PdCu3(100) surface in I4/mmm, No. 139, thickness t = 7.4 Å
functional: r2SCAN+SOC
work function: 4.67 eV

Zr3Cu4Al2 in C2/m, (001) surface, 14.1 Å film
functional: HSE06
work function: 3.97 eV